Calculated properties

InZnZrMg [Pmmm] was studied in DFT (r2SCAN), where its formation energy equals -0.32 eV per atom.
Within DFT (r2SCAN), TcLi₂Na₃O₆ [C2/m] is found to have a formation energy of -1.83 eV per atom.
Within DFT (r2SCAN), Y6AuIn5 [Cmmm] is found to have a formation energy of -0.64 eV per atom.
Within DFT (r2SCAN), Ba2As2O7 [P-1] is found to have a formation energy of -2.28 eV per atom.
YLaBa₂S₄ [P2/m] was studied in r2SCAN+rVV10, where its formation energy equals -2.39 eV per atom.
Within DFT (r2SCAN), YNaSiS₄ [P2₁] is found to have a formation energy of -1.56 eV per atom.
Within DFT (r2SCAN), Cr₂EuB₆ [Immm] is found to have a formation energy of -0.48 eV per atom.
Within DFT (r2SCAN), AlNi₆Ge [P4/mmm] is found to have a formation energy of -0.29 eV per atom.
KY(CO3)2 [C2/c] was studied in DFT (r2SCAN), where its formation energy equals -2.32 eV per atom.
K3BiPu2Se6 [C2/m] was studied in r2SCAN+rVV10, where its formation energy equals -1.53 eV per atom.
MnCu6Sn [Amm2] was studied in DFT (r2SCAN), where its formation energy equals 0.04 eV per atom.
LaCa₃Sb₃ [P2₁3] was studied in r2SCAN+rVV10, where its formation energy equals -1.32 eV per atom.